Task: estimate the r²SCAN+D3(BJ) result for Vac_{Se}^0 (site 4 of 4) in NbW2ReSe8 in Imm2, #44 (calculated in a cell of 24 atoms).
Answer: theoretical widest gap near the Fermi level 0.449 eV and theoretical gap between filled and empty levels 0.449 eV

Q: What does HSE06 give for Vac_{Sb}^0 (site 1 of 3) in In4Ga3Sb7 in R3, #146 (calculated in a cell of 28 atoms)?
A: The theoretical widest gap near the Fermi level is 0.216 eV and the theoretical gap between filled and empty levels is 0.000 eV.